Simulation summary

Crystal, Symmetry, Case, Method, Remark, Result
the aqueous cleavage of the Ti-N bond of Ti(OH)3-NHTi(OH)3 (a cluster model of the oxidised surface of a nitride of Ti) by H2PO4⁻, -, "3 further explicit waters, etchant at 1 mol/L, a path on which the metal first binds the new group", PBE0-D3(BJ)/SMD//B3LYP-D4, "this method missed its lab check; includes the metal's uptake of water; the metal may hold too few waters; forms with a further bridge, which can be much lower, were left out", "relative Gibbs energy of the pre-reactive complex (25 °C, separated reactants as zero) -17.5 kJ mol⁻¹; first transition-state free energy referenced to the reactants at infinite separation (titanium–oxygen bond formation, 25 °C) -14.9 kJ mol⁻¹; Gibbs free energy change from the separated reactants to the bond-intact intermediate bearing a new non-water ligand on the metal center at 25 °C -55.5 kJ mol⁻¹; Gibbs energy of the Ti–N cleavage transition state (TS2) at 25 °C measured from the reactants at infinite separation -31.7 kJ mol⁻¹; Gibbs free energy of the product complex relative to the separated reactants at 25 °C -92.7 kJ mol⁻¹"
InP, F-43m, "ordered alloy with Sc on 1 of 8 In sites, neutral In7ScP8 cell of symmetry F-43m, in tension along [111], other stresses relaxed", GGA-PBEsol, not checked against measurements; earlier instabilities weren't tested, tensile σ_ideal (first true-stress peak) 12.1 GPa; engineering strain at the peak of the tensile stress–strain curve 17.5 %; Δσ_ideal/σ_ideal(pure host) -3.6 %
"fluorinated monoclinic ZrO2(-111), with 18.0 F per nm²", -, "reaction Zr(C2H5)3* + F* → Zr vacancy + ZrF(C2H5)3(g) at a top Zr atom (originally bonded to already come out onto the surface, 6.4 Å from its site, and has 6 F), in a rebuilt form of the surface, 1.33 nm² cell", HSE06-D3(BJ)//r2SCAN+rVV10, "not checked against measurements; includes a rearrangement of the surface; the surface has many rebuilt forms, and lower ones may exist; the surface is metastable, as it has a lower form", energy cost of releasing the etch product from the surface into the gas phase 2.37 eV
a shorted capacitor of polar (Pca21) Hf0.5Zr0.5O2 (001) between Mo(110) electrodes, -, "8 cation planes thick, ordered alloy, bcc Mo strained to fit the film, abrupt single-domain model, polarization counted from cubic fluorite, with 1/2 O removed and 1/2 N added for each outermost cation at its top interface, polarized away from the top interface, planes counted from the interface that the polarization points away from", r2SCAN+rVV10, not checked against measurements, Fermi-level density of states of cation layer 1 0.079 per eV per cation; Fermi-level density of states of cation layer 2 0.0059 per eV per cation; Fermi-level density of states of cation layer 3 0.00040 per eV per cation; Fermi-level density of states of cation layer 4 3e-05 per eV per cation; Fermi-level density of states of cation layer 5 4.6e-05 per eV per cation; Fermi-level density of states of cation layer 6 0.00066 per eV per cation